## bare Mo(110) surface, C atom (bonded to 3 H and C; one of 2 alike) of intact adsorbed Ru(EtCp)2, 0.89 nm⁻² coverage
RPBE ΔSCF on r2SCAN+rVV10 geometries results
remark: not checked against measurements; partly dissociated, with a bond stretched by over 18%
core-level C 1s binding-energy shift (relative to C bonded to 3 H and C in gaseous Ru(EtCp)2, after adding the adsorbate-free surface's work function): -1.14 eV

## reaction Ru(Me-amd)* → Ru(CH3NC(CH3)NCH2)* + H* on Ru(10-15), Me-amd: N,N'-dimethylacetamidinate
optB88-vdW//rev-vdW-DF2 results
remark: this method puts whole depositions too far uphill
reaction energy (each species adsorbed separately): -0.25 eV

## gas-phase ion-pair formation e⁻ + Ni(OH)(acac) → Ni(OH)⁺ + acac⁻ + e⁻, acac: acetylacetonato
PBE0-D3(BJ)//ωB97X-D3(BJ) results
remark: not checked against measurements
thermochemical threshold energy at 0 K: 9.81 eV

## a-In-Zn-O (cation ratio In:Zn = 1:5), Zn atom (neighbours O at 1.92, 1.97, 1.99 and 2.02 Å; nearest metal Zn at 2.71 Å; 2.52 Å from the defect) at interstitial H (charge +1; as a hydroxyl; nearest metals Zn at 2.4 Å, Zn at 2.4 Å, Zn at 2.4 Å, Zn at 2.5 Å and Zn at 2.5 Å)
HSE06 ΔSCF on r2SCAN geometries results
remark: not checked against measurements; a learned potential made the glass; without the cell's charged background, about 0.2 eV higher per unit of positive charge
core-level Zn 2p binding-energy shift (relative to its element's mean in the defect-free film): 0.04 eV

## amorphous mixed oxide of indium, gallium and zinc in the atomic proportions 4:1:1, In atom (neighbours O at 2.11, 2.14, 2.17, 2.26, 2.28 and 2.61 Å; nearest metal In at 3.22 Å; 4.19 Å from the defect) at an O vacancy (charge +1; the missing O was bonded to 4 In; nearest metals In at 2.2 Å, In at 2.2 Å, In at 2.3 Å, In at 2.7 Å and In at 3.8 Å)
HSE06 on r2SCAN geometries results
remark: not checked against measurements; a learned potential made the glass; it may ionize in a larger cell; this method's Ga and In couplings were 30 to 70% too small in two measured radicals; the isotropic part lacks core polarization; this form is never the stable one in HSE06
isotropic ¹¹⁵In hyperfine coupling: 204 MHz
principal ¹¹⁵In hyperfine value (smallest in size): 202 MHz
principal ¹¹⁵In hyperfine value (middle in size): 202 MHz
principal ¹¹⁵In hyperfine value (largest in size): 207 MHz

## gas-phase dissociative ionization e⁻ + AlCl(OiPr) → Al(OiPr)⁺ + Cl + 2 e⁻
PBE0-D3(BJ)//ωB97X-D3(BJ) results
remark: not checked against measurements
thermochemical threshold energy at 0 K: 11.56 eV

## interstitial O in a heterostructure of monoclinic HfO2(001) between TaC(001) electrodes, 3.9 angstrom beneath interface no. 2 within the electrode, 7.5×10¹³ per square centimetre
DFT-r2SCAN results
remark: one site in one model; only its sign was checked against measurements
shift of the electron barrier (positive if the effective work function rises): -0.01 eV

## NH2/NH-terminated amorphous Si3N4 (4.3 NH2/nm², 4.3 NH/nm²), dicarbonyl(cyclopentadienyl)(ethyl)ruthenium adsorbed on a full inhibitor layer of acetic acid (bound by AcOH + NH2* → C2H3O2* + NH3; 4.3 per nm²), less one molecule per cell,, surface cell area 1.16 nm², p = 10 Pa
transition-state theory on rev-vdW-DF2//r2SCAN+rVV10 results
remark: not checked against measurements; one patch of a glass that a learned potential made; the slab has a lower form; with estimated vibrations
log10 of the equilibrium fractional coverage by the intact molecule, ignoring reactions (250 °C): -7.9